Calculated properties

[ωB97M-V//ωB97X-D3(BJ)] gaseous Hf(SiCl3)(NMe2)3, name: tris(dimethylamido)(trichlorosilyl)hafnium: Hf 5d weight in the excess-electron MO of the relaxed anion = 60 %, Si 3p weight in the excess-electron MO of the relaxed anion = 14 %, Cl 3p weight in the excess-electron MO of the relaxed anion = 7 %, weight of the relaxed anion's excess-electron orbital outside the span of the occupied free-atom shells = 10 %, rms radius of the anion orbital holding the extra electron after geometry relaxation = 2.0 Å